{"compound": "Cs3Ca2I2Br5", "space_group": "I4/mmm", "method": "r2SCAN", "crystallographic density Dx [g cm⁻³]": 3.77, "signed distance to the hull of all other phases (positive above) [meV per atom]": -2, "energy of cohesion [eV per atom]": 3.42}
{"compound": "Bi2Ge2Se5", "space_group": "P-3m1", "method": "HSE06+D3", "calculated energy gap [eV]": 0.56}
{"compound": "ordered CdTe0.25Se0.5S0.25", "space_group": "I-42m", "method": "HSE06", "calculated energy gap [eV]": 1.56}
{"compound": "calcium ferrite-type CaAl2O4", "space_group": "Pnma", "method": "diffusion Monte Carlo on cohesion (with LDA's fixed nodes)", "DMC cohesive energy [eV per atom]": 6.244}
{"compound": "astrakhanite (Na2Mg(SO4)2·4H2O)", "method": "HSE06", "calculated minimum direct band gap [eV]": 7.40}
{"compound": "ZrAuIn", "space_group": "F-43m", "method": "r2SCAN", "piezoelectric coefficient e33 along the direction of its maximum [C m⁻²]": 0.29, "maximum longitudinal piezoelectric strain coefficient [pC/N]": 2.2, "g33,max [mV m/N]": 10.7, "maximum shear piezoelectric coefficient [pC/N]": 3.9, "dh [pC/N]": 0.0, "maximum thickness-mode coupling k_t² for longitudinal bulk acoustic waves [%]": 0.2}
{"compound": "Y3GeN2", "space_group": "P6_3/mmc", "method": "r2SCAN+rVV10", "average volume per atom [Å3/atom]": 17.5}
{"compound": "Li6Sn2O7", "space_group": "C2/c", "method": "r2SCAN", "net spin moment [μB/atom]": 0.00}